DFT-r2SCAN predicts that vacancy-mediated Ir diffusion in Pd₂Si in No. 189 (at a Pd lattice site with a paired Pd vacancy, rich limits bounded by the pure elements or by spontaneously forming vacancies, no competing compounds included) (remark: this method missed its lab check; diffusion in real samples may be far faster) has a Q with thermal equilibrium vacancies (Pd-rich limit) of 2.89 eV and a Q with thermal equilibrium vacancies (Si-rich limit) of 1.85 eV.
DFT-HSE06 gives O vacancy close to the Ge(001)/SiO₂ interface (2.8 Å from interface 2 in a-SiO₂, coordinated by 2 Si) (remark: one site in one model) a total spin magnetic moment (q = +2) of 0.00 Bohr magnetons and a minimum Si–Si distance across the vacancy (q = +2) of 4.25 Å.
optB88-vdW//rev-vdW-DF2 predicts that the reaction Ru(C6H6)(tmm)* → Ru(cyclo[CCHCHCHCHCH])(tmm)* + H* on Ru(0001) precovered with 3.1 tmm per nm² (1.59 nm² cell, tmm: trimethylenemethane) (remark: the same calculation in rev-vdW-DF2 missed its lab check on clean surfaces' barriers; the barrier may be too high, as the path starts above the reactants' lowest state) has an activation barrier relative to the adsorbed reactant of 2.02 eV and an apparent activation energy relative to the gas-phase reactant of 1.30 eV.
DFT-r2SCAN gives ZrO₂, tetragonal, S.G. P42/nmc (in-plane lattice fixed to the polar phase's (101) plane at -3% biaxial strain, most stable orientation of this phase) (remark: the same calculation in r2SCAN+rVV10 missed its lab check) a relative energy (polar Pca2_1 film = 0) of 22.1 meV per formula unit.
PBEsol on HSE06 geometries gives Ta on Hf's site next to a vacancy of O in HfZrO4 in Pc (polar orthorhombic phase, Hf and Zr in alternate (001) planes, charge 0, spin 1/2, on the O site with 2 Hf and 2 Zr at a mean 2.19 Å, about C1 symmetry, nucleus: Hf with 6 O at 2.02 to 2.23 Å, 3.52 Å from the atom with the most spin) (remark: hardly checked against measurements for such a metal; the isotropic part lacks core polarization) an isotropic hyperfine coupling constant of ¹⁷⁷Hf of -1.75 MHz and a ¹⁷⁷Hf anisotropic hyperfine parameter b (A∥ = a + 2b) of 1.01 MHz.
DFT-r2SCAN gives Cl on O's site in Cu2O in Pn-3m (net spin 0 μB at charge +1 and 1 μB at charge 0) (remark: it has rearranged away from the named sites; one charge is never the lowest (negative U); one charge would lose its carrier to a band; this method missed its lab check) a (+/0) level relative to the valence band maximum of -0.01 eV and a (+/0) level's depth below the conduction band minimum of 0.80 eV.
r2SCAN+rVV10 predicts that the reaction Si-Si + CH3OH → Si-OCH3 + H-Si of one molecule with one Si-Si bond in non-crystalline SiC hydrogenated to 42 at.% H (cell formula Si₄₀C₄₄H₆₀) (at one 2.39 Å bond picked for a low transition state, with the attacked Si bonded to 2 C and 2 Si, and the leaving Si to 1 H, 2 C and 1 Si at angles of 98°, 116° and 116° to the bond, in the product) (remark: the glass is a bond-switching model) has a Bader charge on the attacked Si atom of 2.31 e, a Bader charge q(Si) of the leaving atom of 2.72 e, a QTAIM charge of the molecule's O atom of -1.40 e and a Bader charge q(H) of the transferred atom of -0.67 e.
binary-encounter-Bethe (BEB) theory on Hartree-Fock orbitals with an ωB97M-V threshold predicts that gaseous SiH2(NMe3) (name: dihydrido(trimethylamine)silicon) (remark: this method missed its lab check) has a total electron ionization (EI) cross-section maximum of 15.1 Å².
r2SCAN+rVV10//rev-vdW-DF2 predicts that the reaction Ni(iPr-amd)2* → Ni(iPr-amd)* + iPr-amd* on Al/Ni-terminated NiAl(110) precovered with 1.8 CH3CH(CH2)CH3 per nm² (1.64 nm² cell, iPr-amd: N,N'-diisopropylacetamidinate) (remark: the same calculation in rev-vdW-DF2 missed its lab check on clean surfaces' barriers; the barrier may be far too high, as the path may not begin at the reactant's lowest pose; the surface itself rearranges; the layer rearranges into a higher form than its reference, and a lower one may exist) has an activation barrier relative to the adsorbed reactant of 1.50 eV.
DFT-PBEsol predicts that a single Cu adatom on 4H-SiC(0001), with one H on each top Si atom (no reaction with the surface) (remark: the same calculation in r2SCAN+rVV10 missed its lab check) has a binding energy relative to the free atom (positive = bound) of 1.19 eV.
PBE0-D3(BJ)//ωB97X-D3(BJ) gives the gas-phase ligand exchange SiH(N(CH3)2)3 + AlCl3 → SiHCl(N(CH3)2)2 + Al(N(CH3)2)Cl2 (remark: not checked against measurements) a reaction enthalpy ΔHr (298 K) of 7.0 kJ mol⁻¹.
scalar-relativistic LDA predicts that an isolated pair of neutral Re and Tl atoms (lowest electronic state found, relative to the separate atoms) (remark: not checked against measurements) has an interaction potential at an internuclear distance of 0.45 Å of 7953.8 eV, an interaction potential at an internuclear distance of 0.5 Å of 5525.0 eV, an interaction potential at an internuclear distance of 0.6 Å of 2845.5 eV, an interaction potential at an internuclear distance of 0.7 Å of 1581.5 eV, an interaction potential at an internuclear distance of 0.8 Å of 917.9 eV and an interaction potential at an internuclear distance of 0.9 Å of 551.0 eV.
DD-PBE0 on HSE06 geometries gives a Mg_B-V_B pair in c-BN (charge -1, spin 1/2, about C1 symmetry, nucleus: Mg with 4 N at 1.86 to 1.97 Å, part of the defect, 2.81 Å from the atom with the most spin) (remark: the ground state is unsure; the isotropic part lacks core polarization) a ²⁵Mg isotropic hyperfine coupling constant of 0.04 MHz and a ²⁵Mg axial hyperfine parameter b (A∥ = a + 2b) of -0.12 MHz.
rev-vdW-DF2 predicts that the reaction Si2Cl6* → 2 SiCl3* on Ni/Si-terminated NiSi(111) precovered with 1.9 Me-amd per nm² (1.54 nm² cell, Me-amd: N,N'-dimethylacetamidinate) (remark: this method missed its lab check on clean surfaces' barriers; the search may have missed a lower arrangement of the layer; only an estimate, as no saddle converged) has an activation barrier relative to the adsorbed reactant of 0.69 eV and an apparent activation energy relative to the gas-phase reactant of 0.02 eV.
r2SCAN + harmonic transition-state theory gives an unsaturated Si bond (back bonds to two Si and one O) near SiO₂/Si(001), model 3 (0.7 Å into the Si from interface 2, total charge 0, reaction: Si• + H2O → Si-OH + H) (remark: one path at one site in one model; the bonds that change differ from those named; the released atom ends up bonded, not free; only one step of a longer route, starting from an intermediate; only H's modes are counted; no tunnelling; not checked against measurements) a kH/kD for the reverse reaction at 125 °C of 2.2 and a kH/kD for the reverse reaction at 400 °C of 1.7.
LAK on r2SCAN geometries gives a Ga atom (bonded to 5 O; to 4 O without the defect; 2.47 Å from the defect) at interstitial H (charge +1; as a hydroxyl; nearest metals Ga at 2.4 Å, Ga at 2.5 Å, Ga at 2.9 Å, Ga at 2.9 Å and In at 3.4 Å) in In-Ga-Zn oxide (amorphous, 2:3:1 metal atomic ratio) (remark: such values missed their lab check; a learned potential made the glass) a ⁷¹Ga quadrupole coupling C_Q (eQV_zz/h) of 10.4 MHz.
r2SCAN with HSE06 band edges gives Pb_Al in YAl₃N₄ in No. 8 (chemically ordered alloy, 2a site, 4 N neighbors, mean bond length 1.96 Å) (remark: a charge may not be stable; this method missed its lab check on levels) a 0–0 transition energy for hole capture starting from charge state 0 of 1.96 eV, a Franck–Condon shift for hole capture at charge 0 of 0.77 eV, a mean energy of the phonons coupled to hole capture by a centre of charge 0 of 51 meV, a Huang–Rhys factor (lower bound) for hole capture in the 0 charge state of 15.1, a ΔEb (classical, nonradiative hole capture, q = 0) of 0.47 eV and a luminescence band width at room temperature for capture of a hole by the defect with charge 0 of 0.53 eV.
RPBE ΔSCF on r2SCAN+rVV10 geometries predicts that a C atom (bonded to 3 H and Si; one of 3 alike) of intact adsorbed SiMe3(NMe2) on bare Cu(100) (coverage 0.99 per nm²) (remark: not checked against measurements; the hole is probably overscreened in this small cell) has a core-level C 1s binding-energy shift (relative to C bonded to 3 H and Si in gaseous SiMe3(NMe2), after adding the adsorbate-free surface's work function) of -0.81 eV.
RPBE on r2SCAN geometries predicts that Os migration by the vacancy mechanism in TiN in Fm-3m (on Ti's site, paired with a vacancy of Ti) (remark: not checked against measurements) has an impurity–vacancy binding energy (positive if attractive) of 0.33 eV.
DFT-HSE06 predicts that an N dangling bond (backed by two Al and one Ga) with added H near the interface of Si3N4 on the polar faces of Al0.25Ga0.75N (1.0 Å into the Al0.25Ga0.75N from interface 2, the N face, (000-1), of Al0.25Ga0.75N against Si3N4) (remark: one site in one model) has a total spin magnetic moment (q = 0) of 0.00 Bohr magnetons.
PBE0-D3(BJ)/SMD//B3LYP-D4 gives the hydrolytic cleavage of the Si–O bond in aqueous Si(OH)₃-OH (associative mechanism, in pure water, 2 extra water molecules treated explicitly) (remark: this method missed its lab check; the change with temperature is unreliable) a per-bond log10 TST rate (rate in s⁻¹) in water alone at T = 80 °C of -2.2 and a per-bond log10 TST rate (rate in s⁻¹) in water alone at T = 160 °C of -1.2.
r2SCAN+rVV10 gives Ba on As's site in α-As2Te3 in C2/m (on the 4i site with 3 Te neighbours at a mean 2.67 Å) a barium Bader net charge at a total defect charge of +1 of 1.37 e and a barium Bader net charge at a total defect charge of -1 of 1.29 e.
binary-encounter-Bethe (BEB) theory on G0W0 levels//ωB97X-D3(BJ) predicts that gaseous NbBr5 (name: niobium pentabromide) (remark: not checked against measurements) has a total ionisation cross section σ_ion for 100 eV electrons of 24.3 Å², a total ionisation cross section σ_ion for 200 eV electrons of 18.2 Å², a total ionisation cross section σ_ion for 500 eV electrons of 10.2 Å² and a total ionisation cross section σ_ion for 1000 eV electrons of 6.06 Å².
LC-ωPBE gives an O vacancy near the interface of amorphous HfO2 on amorphous SiO2 (model 2) (5.3 Å into the amorphous SiO2 from interface 1, total charge 0, reaction: Si-Si + a free H atom → Si• + H-Si, or a bridge of H) (remark: one path at one site in one model; not checked against measurements) an energy barrier from the initial state to the transition state of 0.14 eV, a back-reaction barrier, Eb,rev of 1.84 eV and a reaction energy of -1.71 eV.